Computed values

In2SbP [I-42d] by r²SCAN+rVV10 => bulk modulus B$_0$ 57 GPa
GaMgBaLiGeN$_4$ [P2/m] by DFT (r2SCAN) => bulk modulus B$_0$ 110 GPa
SbTeSe [C2/m] by r²SCAN+rVV10 => bulk modulus B$_0$ 26 GPa
BiTe$_2$ [C2/m] by r²SCAN+rVV10 => bulk modulus B$_0$ 24 GPa